DFT results

Ho₂Ir₆B (space group Fm-3m, cubic) | r2SCAN | density: 18.18 g/cm³ | states at Fermi level: 0.395 per eV per atom